ZnGeN$_{2}$ (#156) was studied in r2SCAN+SOC (remark: doubtful: it includes the strain energy of another functional's geometry), where its relative energy vs. the Ima2 polymorph equals -256.3 meV atom⁻¹.
low quartz (SiO$_{2}$) was studied in DFT (PBE) (remark: doubtful: it includes the strain energy of another functional's geometry), where its relative energy vs. the Ima2 polymorph equals 3.83 meV atom⁻¹.
GeO$_{2}$ (#141) was studied in DFT (PBE) (remark: doubtful: it includes the strain energy of another functional's geometry), where its relative energy vs. the Ima2 polymorph equals -0.180 meV atom⁻¹.
Ba2In2O5 (Pmm2) was studied in DFT (PBE), where its relative energy vs. the Ima2 polymorph equals 57.65 meV atom⁻¹.
Within SevenNet-l3i5 (machine-learned potential), SnZnN$_{2}$ (#156) is found to have a relative energy vs. the Ima2 polymorph of -247.5 meV atom⁻¹.